HSEsol predicts that Y₃CuAg₂ (#123) has a calculated band-gap energy of 0.0 eV.